{"formula": "CrTiHfN3", "sg": "P3m1", "xc": "LAK", "net spin moment [μB/atom]": 0.35}
{"formula": "BaCrO2", "sg": "P4/mmm", "case": "(001) in-plane biaxial strain of -3%, no out-of-plane cell relaxation", "xc": "DFT (PBEsol)", "net spin moment [μB/atom]": 0.00}
{"formula": "VCuI2H", "sg": "P2/m", "case": "on the lattice of VCuI2F", "xc": "r2SCAN meta-GGA", "net spin moment [μB/atom]": 0.00}
{"formula": "CrOCl", "case": "ultrathin sheet, biaxial in-plane strain ε = +0.8%", "xc": "DFT (PBEsol)", "net spin moment [μB/atom]": 1.00}
{"formula": "CrNbO4", "sg": "I-4m2", "case": "biaxially strained by -0.5% in the (110) plane", "xc": "r²SCAN+rVV10", "net spin moment [μB/atom]": 0.50}
{"formula": "Li2CrO3", "sg": "C2/c", "xc": "PBE+U", "net spin moment [μB/atom]": 0.33}
{"formula": "AgMn4O8", "sg": "R-3m", "case": "+2.4% [11-20] uniaxial strain, lateral dimensions fixed", "xc": "DFT (PBEsol)", "net spin moment [μB/atom]": 0.85}
{"formula": "SrCr7O12", "sg": "Im-3", "xc": "r2SCAN meta-GGA", "net spin moment [μB/atom]": 1.00}